formula; space group; case; method; result
LiNbO3-type zinc metagermanate; -; Ni_{Zn} center, 1 in 8; DFT (PBEsol); "net μ_spin per cell 2 μB; largest local spin magnetic moment μ_spin 1.550 μB"
tetragonal VLiN2; #122; neutral vanadium-on-Li antisite, 40-atom cell; r2SCAN meta-GGA; net μ_spin per cell 3.926 μB